Calculations on CsY30N30 (Fmmm) with DFT (PBEsol) yield a volume per atom of 16.4 A^3/atom.